Simulation summary

barium stannate (BaSnO₃) in R3̄, #148 / r2SCAN shifted to the HSE06 gap / refractive index at long wavelengths 1.89 / electronic permittivity 3.58 / refractive index at 589 nm 1.92 / birefringence at long wavelengths 0.022 / birefringence at 589 nm 0.023 / Abbe number 38; vs measured: BaSnO3 (cubic perovskite, Pm-3m): refractive index = 2.09 (single crystal, at 600 nm), electronic permittivity = 3.39 (single crystal, melt-grown, ellipsometry)
Mn₂TaSe₄ in P1̄, #2 / r2SCAN / nearest neighbours (Mn–Se) 2.51 Å / nearest neighbours (Ta–Se) 2.54 Å